| Crystal | Case | Functional | Remark | Result |
|---|---|---|---|---|
| glassy HfSiO4 | one Kr atom, at one cell's bottleneck, in a ring of 3 Hf, 4 Si and 7 O atoms, centred 1.94 Å from the nearest atom of the undisturbed glass, closest contact Kr to O 2.53 Å | transition-state theory on r²SCAN+rVV10 | not checked against measurements; a learned potential made the glass; bonds of the glass change; uncertain by an order of magnitude or more; a real film may be far more permeable | log10 P at 25 °C for that cell (dilute-gas permeability P in mol/(m·s·Pa)) -59.6; log10 P at 200 °C for that cell (dilute-gas permeability P in mol/(m·s·Pa)) -42.9; log10 P at 400 °C for that cell (dilute-gas permeability P in mol/(m·s·Pa)) -34.4; log10 P at 900 °C for that cell (dilute-gas permeability P in mol/(m·s·Pa)) -25.8 |
| amorphous silicon oxycarbide with 9% C and no H (modelled as Si42C10O64) | one HF molecule | transition-state theory on rev-vdW-DF2 on r²SCAN+rVV10 geometries | not checked against measurements; the glass is a bond-switching model; may hold only below about 10^3 Pa; for the intact gas, which may also react with the glass; uncertain by an order of magnitude or more; a real film may be far more permeable; in some cells a lower path may be missing, or one of the path's saddles is unconfirmed, so the barrier may be too low | log10 permeability in mol/(m s Pa) at 25 °C (dilute-gas limit, median of 5 cells) -14.4 |
| SiBCN glass (H atomic fraction 8%, model stoichiometry Si28B24N54C8H10) | one NH3 molecule, at one cell's bottleneck, in a ring of 3 Si, 4 B, 1 C and 6 N atoms, centred 1.67 Å from the nearest atom of the undisturbed glass, closest contact H to N 1.84 Å | transition-state theory on r²SCAN+rVV10 | not checked against measurements; the glass is a bond-switching model; may hold only below about 10^-8 Pa; for the intact gas, which may also react with the glass; a lower path may be missing; uncertain by an order of magnitude or more; a real film may be far more permeable | log10 P at 25 °C for that cell (dilute-gas permeability P in mol/(m·s·Pa)) -44.8 |
| glassy SiO2 | one HF molecule | transition-state theory on PBE0-D3(BJ) on r²SCAN+rVV10 geometries | not checked against measurements; a learned potential made the glass; may hold only below about 10^4 Pa; uncertain by an order of magnitude or more; a real film may be far more permeable; in some cells a lower path may be missing, or one of the path's saddles is unconfirmed, so the barrier may be too low | log10 permeability in mol/(m s Pa) at 25 °C (dilute-gas limit, median of 5 cells) -17.9 |
| Si27C18O45H54 supercell representing low-k OSG (SiCOH) with 2 terminal methyls per 3 Si | one H2O molecule, at one cell's bottleneck, in a ring of 7 Si and 7 O atoms, centred 2.22 Å from the nearest atom of the undisturbed glass, closest contact H to H 1.95 Å | transition-state theory on r²SCAN+rVV10 | not checked against measurements; the glass is a bond-switching model; may hold only below about 10^5 Pa; a lower path may be missing; uncertain by an order of magnitude or more; a real film may be far more permeable | log10 P at 25 °C for that cell (dilute-gas permeability P in mol/(m·s·Pa)) -16.8 |
| bridged organosilica glass (SiCOH) with 25% CH2 and 75% O bridges (simulated as Si32C16O48H32) | one N2 molecule | transition-state theory on r²SCAN+rVV10 | not checked against measurements; the glass is a bond-switching model; uncertain by an order of magnitude or more; a real film may be far more permeable; in some cells the top is approximate, as no saddle converged | log10 permeability in mol/(m s Pa) at 25 °C (dilute-gas limit, median of 5 cells) -24.3; log10 permeability in mol/(m s Pa) at 200 °C (dilute-gas limit, median of 5 cells) -20.7; log10 permeability in mol/(m s Pa) at 400 °C (dilute-gas limit, median of 5 cells) -18.8 |
| fluorinated silica glass (SiOF) at 7 at.% F (simulated as Si36F8O68) | one Kr atom | transition-state theory on r²SCAN+rVV10 | not checked against measurements; the glass is a bond-switching model; uncertain by an order of magnitude or more; a real film may be far more permeable | log10 permeability in mol/(m s Pa) at 200 °C (dilute-gas limit, median of 5 cells) -24.2; log10 permeability in mol/(m s Pa) at 400 °C (dilute-gas limit, median of 5 cells) -21.2; log10 permeability in mol/(m s Pa) at 900 °C (dilute-gas limit, median of 5 cells) -18.2 |
| amorphous C96H54 (a-C:H, [H] = 36 at.%) | one CO2 molecule, at one cell's bottleneck, centred 1.79 Å from the nearest atom of the undisturbed glass, closest contact O to H 1.90 Å | transition-state theory on r²SCAN+rVV10 | not checked against measurements; the glass is a bond-switching model; for the intact gas, which may also react with the glass; uncertain by an order of magnitude or more; a real film may be far more permeable | log10 P at 200 °C for that cell (dilute-gas permeability P in mol/(m·s·Pa)) -28.3; log10 P at 400 °C for that cell (dilute-gas permeability P in mol/(m·s·Pa)) -24.6 |
| organosilicate glass (SiCOH) with one methyl group to three Si (modelled as Si30C10O55H30) | one HCl molecule, at one cell's bottleneck, centred 1.02 Å from the nearest atom of the undisturbed glass, closest contact H to O 1.89 Å | transition-state theory on r²SCAN+rVV10 | not checked against measurements; the glass is a bond-switching model; uncertain by an order of magnitude or more; a real film may be far more permeable | log10 P at 200 °C for that cell (dilute-gas permeability P in mol/(m·s·Pa)) -20.4; log10 P at 400 °C for that cell (dilute-gas permeability P in mol/(m·s·Pa)) -18.8 |
| hydrogenated amorphous silicon-carbon alloy (a-SiC:H) with 42 at.% H (model composition Si40C44H60) | one H2O molecule | transition-state theory on PBE0-D3(BJ) on r²SCAN+rVV10 geometries | not checked against measurements; the glass is a bond-switching model; may hold only below about 10^5 Pa; uncertain by an order of magnitude or more; a real film may be far more permeable; in some cells a lower path may be missing, or what the saddle joins is unconfirmed, or the barrier is only a lower bound for its path | log10 permeability in mol/(m s Pa) at 25 °C (dilute-gas limit, median of 5 cells) -33.3 |
| phosphosilicate glass (PSG) with P:Si = 1:8 (Si32P4O74 model) | one HF molecule | transition-state theory on PBE0-D3(BJ) on r²SCAN+rVV10 geometries | not checked against measurements; the glass is a bond-switching model; uncertain by an order of magnitude or more; a real film may be far more permeable; in some cells a lower path may be missing | log10 permeability in mol/(m s Pa) at 200 °C (dilute-gas limit, median of 5 cells) -16.3; log10 permeability in mol/(m s Pa) at 400 °C (dilute-gas limit, median of 5 cells) -15.7; log10 permeability in mol/(m s Pa) at 900 °C (dilute-gas limit, median of 5 cells) -15.0 |
| SiOCN glass (H atomic fraction 11%, model stoichiometry Si40O40N18C10H14) | one H2 molecule, at one cell's bottleneck, in a ring of 8 Si, 2 C, 1 N and 5 O atoms, centred 2.1 Å from the nearest atom of the undisturbed glass, closest contact H to O 2.16 Å | transition-state theory on r²SCAN+rVV10 | not checked against measurements; the glass is a bond-switching model; uncertain by an order of magnitude or more; a real film may be far more permeable | log10 P at 25 °C for that cell (dilute-gas permeability P in mol/(m·s·Pa)) -20.0; log10 P at 200 °C for that cell (dilute-gas permeability P in mol/(m·s·Pa)) -17.4; log10 P at 400 °C for that cell (dilute-gas permeability P in mol/(m·s·Pa)) -16.0 |
| amorphous sp²-bonded BN | one H2 molecule | transition-state theory on PBE0-D3(BJ) on r²SCAN+rVV10 geometries | not checked against measurements; the glass is a bond-switching model; for the intact gas, which may also react with the glass; uncertain by an order of magnitude or more; a real film may be far more permeable; in some cells the gas reacts beyond the saddle | log10 permeability in mol/(m s Pa) at 25 °C (dilute-gas limit, median of 5 cells) -37.1; log10 permeability in mol/(m s Pa) at 200 °C (dilute-gas limit, median of 5 cells) -28.4; log10 permeability in mol/(m s Pa) at 400 °C (dilute-gas limit, median of 5 cells) -23.9 |
| amorphous Si4O5N2 | one N2 molecule, at one cell's bottleneck, in a ring of 6 Si, 3 N and 3 O atoms, centred 1.89 Å from the nearest atom of the undisturbed glass, closest contact N to O 2.50 Å | transition-state theory on r²SCAN+rVV10 | not checked against measurements; a learned potential made the glass; uncertain by an order of magnitude or more; a real film may be far more permeable | log10 P at 25 °C for that cell (dilute-gas permeability P in mol/(m·s·Pa)) -40.2; log10 P at 200 °C for that cell (dilute-gas permeability P in mol/(m·s·Pa)) -30.9; log10 P at 400 °C for that cell (dilute-gas permeability P in mol/(m·s·Pa)) -26.2; log10 P at 900 °C for that cell (dilute-gas permeability P in mol/(m·s·Pa)) -21.3 |
| hydrogenated amorphous silicon nitride (SiN:H) with 20% H (modelled as Si44N62H26) | one He atom | transition-state theory on r²SCAN on r²SCAN+rVV10 geometries | not checked against measurements; the glass is a bond-switching model; uncertain by an order of magnitude or more; a real film may be far more permeable | log10 permeability in mol/(m s Pa) at 25 °C (dilute-gas limit, median of 5 cells) -26.5; log10 permeability in mol/(m s Pa) at 200 °C (dilute-gas limit, median of 5 cells) -21.7; log10 permeability in mol/(m s Pa) at 400 °C (dilute-gas limit, median of 5 cells) -19.2 |
| glassy Si3N4 | one Kr atom | transition-state theory on PBE0-D3(BJ) on r²SCAN+rVV10 geometries | not checked against measurements; a learned potential made the glass; uncertain by an order of magnitude or more; a real film may be far more permeable; in some cells a lower path may be missing | log10 permeability in mol/(m s Pa) at 25 °C (dilute-gas limit, median of 5 cells) -157.1; log10 permeability in mol/(m s Pa) at 200 °C (dilute-gas limit, median of 5 cells) -104.5; log10 permeability in mol/(m s Pa) at 400 °C (dilute-gas limit, median of 5 cells) -77.9; log10 permeability in mol/(m s Pa) at 900 °C (dilute-gas limit, median of 5 cells) -51.0 |
| carbon-doped oxide (SiCOH) with one CH3 per Si (amorphous Si22C22O33H66 model) | one He atom | transition-state theory on rev-vdW-DF2 on r²SCAN+rVV10 geometries | not checked against measurements; the glass is a bond-switching model; uncertain by an order of magnitude or more; a real film may be far more permeable; in some cells the top is approximate, as no saddle converged | log10 permeability in mol/(m s Pa) at 25 °C (dilute-gas limit, median of 5 cells) -16.6; log10 permeability in mol/(m s Pa) at 200 °C (dilute-gas limit, median of 5 cells) -15.2; log10 permeability in mol/(m s Pa) at 400 °C (dilute-gas limit, median of 5 cells) -14.5 |